Simulation summary

CdTe, Re(Cd) center, charge +1, atom: Cd with 4 Te at 2.82 to 2.93 Å, 4.6 Å from the defect; HSE06 ΔSCF on r²SCAN geometries (remark: such values missed their lab check, which had only other elements); Cd 3d binding energy shift with respect to the pristine bulk 0.24 eV